First-principles data

## Mo((CH3)3CN)2Cl2 adsorbed on Mo(110) precovered with 14.3 Zn per nm², 1.75 nm² surface supercell
rev-vdW-DF2 results
remark: this method missed its lab check on clean surfaces; an adsorbed state may be short-lived; it may split as it lands; the clean surface was searched harder than the layer
change in adsorption energy relative to the clean surface (positive = weaker binding): 4.15 eV